Computed values

| crystal | symmetry | case | functional | remark | result | measured |
|---|---|---|---|---|---|---|
| CsRb3P2I10 | Pmm2, no. 25 | - | DFT-LDA | - | E_f -1.1 eV atom⁻¹ | - |
| Ni2Cu4Al9 | P-3m1, no. 164 | at 10 GPa | GGA-PBEsol | - | V/N 13 A^3/atom | - |
| CuAgSbO3 | Pc | at 10 GPa | r2SCAN+D3(BJ) | - | V/N 12 A^3/atom | - |
| SnCl3Br | Pmn21, no. 31 | at 1 GPa | r2SCAN+D3(BJ) | - | CBM effective mass 0.70 m_e | - |
| LaCoPb6 | P4/mmm, no. 123 | - | HSE | - | density of states N(E) averaged over approximately E_F ± 0.2 eV 0.566 states/eV per atom; stiffness matrix element C11 43.61 GPa; stiffness matrix element C12 61.42 GPa; stiffness matrix element C13 40.80 GPa; stiffness matrix element C33 85.16 GPa; stiffness matrix element C44 0.24 GPa | - |
| half-Heusler YNiSb | - | (001) biaxial strain, ε = -0.8% | r²SCAN | doubtful | CBM effective mass 0.76 m_e | - |
| CoPd5 | R32 | - | PBEsol+DMFT | - | maximum dynamically screened moment of a d shell in the paramagnetic state 1.926 μB; largest instantaneous d-shell magnetic moment 2.046 μB | - |
| MgIr2Ga2 | P4/mbm, no. 127 | - | rMS-RPBEl | - | E_f -0.5 eV atom⁻¹ | - |
| VTaMoMn | P42/mmc | - | DFT-LDA | doubtful: it includes the strain energy of another functional's geometry | E_f -0.1 eV atom⁻¹ | - |
| CaPdBN | P4/nmm, no. 129 | - | GGA-PBEsol | - | E_f -1.0 eV atom⁻¹ | - |
| SnPd4In | Cmmm, no. 65 | - | rVV10 | - | density of states N(E) averaged over approximately E_F ± 0.2 eV 0.405 states/eV per atom | - |
| V2MoO8 | C2, no. 5 | - | HSE | doubtful: a label or description may not fit the structure that was computed | calculated energy band gap 1.7 eV | - |
| PdTl2F6 | P-3m1, no. 164 | - | GGA-PBEsol | - | E_f -1.6 eV atom⁻¹ | - |
| Zr3Pt2NiSi3 | P3m1, no. 156 | - | TASK | - | CBM effective mass 1.13 m_e | - |
| Na6CrS4 | P63mc, no. 186 | - | SOGGA | - | net spin moment 0.4 μB per atom | - |
| Nb2N | I41/amd, no. 141 | - | r²SCAN | - | density 8.308 g/cc; mean nearest-neighbour (NN) spacing 2.157 Å; unit cell dimension a 4.415 Å; c lattice constant 8.198 Å; mean Nb-site bond distance (CN = 3) 2.192 Å | Nb2N (phase not stated): density = 8.08 g/cm³ |
| BNH2 | P43212, no. 96 | at 2 GPa | r2SCAN+D3(BJ) | - | unit cell dimension a 5.076 Å; c lattice constant 14.95 Å; density 1.389 g/cc; mean nearest-neighbour (NN) spacing 1.098 Å; smallest first-neighbour distance of hydrogen 1.008 Å; distance from hydrogen to the furthest atom in its first coordination sphere 1.192 Å | BNH2 (tetragonal, P41212) at ambient pressure: a = 5.463, c = 16.315 Å (160 K), density = 1.115 g/cm³ (115 K, calculated from lattice parameters) |
| Mg6Rh2Pt | P-3m1, no. 164 | (0001) biaxial strain, ε = +1% | SCAN | - | density of states N(E) averaged over approximately E_F ± 0.2 eV 0.276 states/eV per atom | - |
| KRb2Ag3O6 | C2/m, no. 12 | C2/m-ordered, unlike-pair fraction 33% | HSE | - | E_f -0.5 eV atom⁻¹ | - |
| NbTe2 | Pa-3 | - | OFR2 | - | calculated energy band gap 0.0 eV | NbTe2 (phase not stated): band gap = 0 eV (metallic, no gap) |
| NiZn2O4 | Imma, no. 74 | - | r²SCAN | - | unit cell dimension a 5.760 Å; lattice constant b 5.796 Å; c lattice constant 8.518 Å; density 5.920 g/cc; mean nearest-neighbour (NN) spacing 1.911 Å; smallest first-neighbour distance of nickel 1.870 Å | - |
| Ta4RuAu | P4/mmm | - | GGA-PBEsol | - | V/N 17 A^3/atom | - |
| WCuRu3 | Cm, no. 8 | - | PET-OMat-S (machine-learned potential) | - | V/N 14 A^3/atom | - |
| Sc2NiGa | P4/mmm, no. 123 | - | r²SCAN | - | density 5.268 g/cc; mean nearest-neighbour (NN) spacing 2.784 Å; unit cell dimension a 3.238 Å; c lattice constant 6.562 Å; mean Ni-site bond distance (CN = 8) 2.749 Å | - |